{"formula": "Mg₁₁RuW₁₂O₄₈", "sg": "P2, no. 3", "xc": "r2SCANh", "calculated band gap with spin-orbit coupling [eV]": 1.77, "density [g/cm³]": 7.10, "energy above competing phases [meV/atom]": 9}